Computed values

Calculations on rhombohedral Cr2S3 (R-3) (at 300 K) with r2SCAN yield a lattice thermal conductivity κL in the a direction of 17 W/m-K, a κph ∥ b of 17 W/m-K and a lattice thermal conductivity along the c axis of 13 W/m-K. In experiments on Cr2S3 (phase not stated), the thermal conductivity is 2.43 W/(m K).